Simulation summary

clean RuO2(110) surface, ordered monolayer of the phosphonic acid C8H19O3P (R-PO(OH)2 → RPO3H* + H*, R = octyl, H* on a surface anion), Γ = 5.1 molecules nm⁻², 2/cell | BEEF-vdW on rev-vdW-DF2 geometries (remark: not checked against measurements; r2SCAN+rVV10's magnetism here may be an artefact; not every molecule is bonded to the surface; protons moved, so the layer isn't quite the equation's product; without spin, though the layer may be magnetic) | ΔE_rxn per molecule (vs uncoated surface + gas, negative if favourable) -2.30 eV
Sc2O3 (bixbyite), (111) surface, no adsorbates, ligand transfer O* + SF4 → O-SF3* + F*, which hands F to a top Sc atom (originally bonded to 5 O), lateral cell area of 1.67 nm² | rev-vdW-DF2//r²SCAN+rVV10 (remark: not checked against measurements) | adsorption energy of the reactant in the initial state, negative when bound -0.93 eV
F-43m GaP host with tellurium incorporated at 3.12% of the phosphorus lattice positions (7.7×10²⁰ cm⁻³), without spin-orbit coupling, periodic arrangement of neutral dopant atoms, undoped bulk r2SCAN cell dimensions | HSE06 on r²SCAN geometries (remark: this method missed its lab check) | calculated doping-induced change in the separation of the host-like conduction and valence band edges -0.069 eV
the reaction HCOOH* → COOH* + H* on Rh(111) precovered with 1.9 (Cp) per nm², 1.57 nm² cell | r²SCAN+rVV10//rev-vdW-DF2 (remark: the same calculation in rev-vdW-DF2 missed its lab check on clean surfaces' barriers; the slab's lower magnetic state isn't used) | reverse reaction barrier with respect to separately adsorbed products 1.27 eV
β-Ga2O3 (C2/m), Ca on Ga's site next to interstitial Li, charge +1, spin 1/2, on the Ga site with 6 O at a mean 2.00 Å, about C1 symmetry, nucleus: O with 2 Ga at 1.91 to 2.07 Å and 1 Ca at 2.31 Å, with the most spin | PBEsol on HSE06 geometries | ¹⁷O isotropic hyperfine coupling constant -25.3 MHz | axial component of the ¹⁷O hyperfine tensor, (A∥ − A_iso)/2 -77.1 MHz | ¹⁷O quadrupolar coupling constant C_Q -7.06 MHz | N↑ − N↓ in the atom's Voronoi cell 0.525 electrons
Ni-Al compound Ni2Al3 (P-3m1), vacancy-mediated Sc diffusion, Al-site substitutional–vacancy pair, vacancy also on the Al site | PBEsol on r²SCAN geometries (remark: not checked against measurements; the host rearranges differently round the pair and the lone vacancy; in the lowest pair an atom of Ni has filled the Al vacancy and left its own site empty) | E_b(solute–vacancy), with E_b > 0 for attraction 0.88 eV
HfC (hafnium carbide) (Fm-3m), Pd solute, rich limits from the elemental reference phases or the onset of spontaneous vacancy formation, neglecting secondary compound phases | PBEsol on r²SCAN geometries (remark: the same calculation in r2SCAN missed its lab check) | equilibrium E_a for C-vacancy-assisted diffusion from the ground-state site, Hf-rich 3.30 eV | Q (V_C mechanism, equilibrium, C-rich, from the most stable site) 5.15 eV
the aqueous conversion of [NiBr2(H2O)4] (octahedral, triplet) to [NiBr2(H2O)3] (square pyramidal, triplet), balanced by liquid water | PBE0-D3(BJ)/SMD//B3LYP-D4 with no outer waters (remark: not checked against measurements) | Gibbs energy change under standard-state conditions at 25 °C 13.7 kJ mol⁻¹
Si, Si interstitial, M_tot = 1 μ_B at q = +1, M_tot = 0 μ_B at q = 0, metastable state at q = +1 | HSE06 (remark: one charge is never the lowest (negative U); one vibration describes it poorly; from an extrapolated curve; such barriers missed their lab check, and real ones can be far lower) | classical electron capture barrier at charge +1 from the configuration coordinate diagram 0.13 eV | classical barrier to hole trapping by the defect in charge state 0, from configuration-coordinate curves 0.00 eV
amorphous Ta3N5, reaction Ta-N + H2S → Ta-SH + H-N of one molecule with one Ta-N bond, at one 1.94 Å bond picked for a low product, with the attacked Ta bonded to 5 N, and the leaving N to 3 Ta at angles of 100° and 102° to the bond | rev-vdW-DF2 on r²SCAN+rVV10 geometries (remark: the same calculation in r2SCAN+rVV10 missed its lab check on reaction energies; a learned potential made the glass; other bonds change too; the search is unsure in glasses with a metal; the molecule falls apart with no barrier; the attacked bond doesn't fully break) | reaction energy relative to the gas-phase molecule and the pristine glass (negative = exothermic) -0.44 eV
amorphous InGaZnO4 (cooled at 3 K/ps), O atom (neighbours Ga at 1.81 Å (which has 5 O), Ga at 1.83 Å (3 O), In at 2.17 Å (5 O); 3.46 Å from the defect) at an O vacancy holding one H (charge -1; as H on metal; the missing O was bonded to 3 Ga; nearest metals Ga at 1.7 Å, Ga at 2.0 Å, Ga at 2.2 Å, Ga at 3.0 Å and Zn at 3.3 Å) | HSE06 ΔSCF on r²SCAN geometries (remark: not checked against measurements; a learned potential made the glass; metals trap two of the electrons, and in HSE06 such forms are almost never as stable as charge +1; without the cell's charged background, about 0.2 eV higher per unit of positive charge) | O 1s core-level binding energy shift relative to the O average in the defect-free film -0.14 eV
splitting of surface-bound Ta(CH3O)4(NH) into surface-bound Ta(CH3O)3(NH) and CH3O on the nitrogen-terminated (10-11) face of the epsilon phase of TaN | harmonic transition-state theory on r²SCAN+rVV10//rev-vdW-DF2 (remark: the same calculation in rev-vdW-DF2 missed its lab check on barriers; the barrier may be too low, as DFT didn't follow the whole path) | log10 of the forward rate coefficient in s⁻¹ at 200 °C 12.0 | log10 of the forward rate coefficient in s⁻¹ at 300 °C 12.2 | log10 of the forward rate coefficient in s⁻¹ at 400 °C 12.4 | base-10 logarithm of the per-site reverse rate constant in s⁻¹ at 300 °C and unit coverages 1.1
NbN (niobium nitride) (P-6m2), Sb interstitial migration | optB86b-vdW on r²SCAN geometries (remark: not checked against measurements; a lower path may be missing) | migration barrier within the (001) plane 3.81 eV | upper-bound activation energy for migration in three dimensions 4.07 eV | formation energy of the highest transition state for Sb migration, referenced to bulk Sb 17.03 eV | activation energy for migration as a true interstitial, with no stop on a host atom's site 2.30 eV
amorphous In-Zn oxide (In:Zn = 1:2), O atom (bonded to 1 In and 2 Zn; 3.70 Å from the defect) at an O vacancy holding one H (charge -1; as H on metal; the missing O was bonded to 2 In and 2 Zn; nearest metals Zn at 1.9 Å, In at 1.9 Å, Zn at 2.4 Å, In at 2.6 Å and Zn at 3.0 Å) | r²SCAN (remark: not checked against measurements; a learned potential made the glass; it may ionize in a larger cell; metals trap two of the electrons, and in HSE06 such forms are almost never as stable as charge +1; without the cell's charged background, about 0.2 eV higher per unit of positive charge; with the core hole its sign may differ) | initial-state O 1s core-level binding energy shift relative to the O average in the defect-free film -0.36 eV | initial-state O 1s core-level shift (CLS) from the same atom's binding energy in the pristine structure -0.35 eV
monoclinic ZrO2 (P21/c), La on Zr's site next to Si on Zr's site, charge 0, spin 1/2, about C1 symmetry, nucleus: O with 3 Zr at 2.03 to 2.14 Å, 2.66 Å from the atom with the most spin | HSE06 (remark: a lower, rearranged state exists) | ¹⁷O A-tensor eigenvalue of smallest magnitude -1.86 MHz | principal component of A(¹⁷O) with the second-largest magnitude -1.94 MHz | ¹⁷O A-tensor eigenvalue of largest magnitude -21.1 MHz | core-polarization contribution to the ¹⁷O isotropic hyperfine coupling constant 5.22 MHz
reaction Ru(chd)(CO)3* + O* → Ru(cyclo[CH2CHCHCHCHCH])(CO)3* + OH* on Ru(10-15), chd: 1,3-cyclohexadiene | RPBE//rev-vdW-DF2 (remark: this method puts whole depositions too far uphill; an adsorbate's ring lies on the surface, and has nearly left its metal) | reaction energy with each species adsorbed separately 0.13 eV
H interstitial close to the Ge(001)/HfO2 interface, interface 2 (lower (001) face of Ge, against HfO2), 2.3 Å into the Ge, coordinated by 2 Ge in charge state +1 and by 1 Ge in charge state -1 | HISS (remark: one site in one model; its depth differs with its charge; the same calculation in HSE06 missed its lab check) | effective correlation energy U for defect charge q = 0 -1.33 eV
hydroxylated monoclinic HfO2(001), with 7.6 bridging OH per nm², reaction O-H* + SiH3(NiPr2) → O-SiH3* + HNiPr2 (first ligand exchange), periodic cell with a 1.06 nm² cross section | RPBE//r²SCAN+rVV10 (remark: not checked against measurements) | pre-reaction adsorption energy (negative = energetically favorable) 0.82 eV | final-state energy with the by-product desorbed, referenced to the isolated reactants (best site found) -0.66 eV
F on O's site in amorphous In-Ga oxide (In:Ga = 1:5), at an O site originally bonded to Ga at 1.84 Å, Ga at 1.87 Å, In at 2.09 Å | HSE06 (remark: a learned potential made the glass; not checked against measurements; one site in one model; includes a lasting rearrangement of the glass) | Fermi level, counted upwards from the conduction band minimum, at which the ion takes two electrons and parts into a neutral O vacancy and a distant ion (charge +1) 0.59 eV
amorphous oxide of Ga and Zn in the atomic ratio 1:5, Zn atom (bonded to 4 O at 1.90 to 2.20 Å), defect-free quenched configuration #7 | r²SCAN (remark: such values missed their lab check; a learned potential made the glass) | C_Q(⁶⁷Zn) -33.1 MHz | EFG asymmetry parameter η 0.51
clean GaAs(001)-c(4×4)β surface, neutral Se atom on As's site, 1.28 nm² slab cell | RPBE//r²SCAN+rVV10 (remark: r2SCAN+rVV10 missed its lab check; may include the trapping of the dopant's carrier) | segregation energy E(L1) − E(L8) 0.03 eV | E_seg, L8 → L4 (negative if favorable) -0.46 eV | ΔE_seg from layer 8 to layer 6 (negative values favour segregation) -0.14 eV
bare NiSi(010), in the setting Pnma, whose b is the shortest axis, Si atom (bonded to 4 O) of intact adsorbed Si(OEt)4, coverage 0.44 per nm² | PBEsol ΔSCF on r²SCAN+rVV10 geometries (remark: not checked against measurements; the thin slab distorts; the surface is metastable, as it has a lower form) | core-level Si 2p3/2 binding-energy shift (relative to Si bonded to 4 O in gaseous Si(OEt)4, after adding the adsorbate-free surface's work function) 0.99 eV
silicon vacancy close to the interface between a SiO2 overlayer and 4H-SiC(11-20), 5.3 Å into the 4H-SiC from interface 1, at a site bonded to 4 C, Fermi level at the VBM of 4H-SiC, against Si | HSE06 (remark: one site in one model; the defect moves or rebonds away from this site; not checked against measurements) | formation energy of the +2 charge state 4.15 eV | formation energy of the +1 charge state 5.43 eV | formation energy of the 0 charge state 7.47 eV
diffusion of the interstitial B in bulk C11b MoSi2 | RPBE (remark: not checked against measurements) | activation barrier for migration 1.80 eV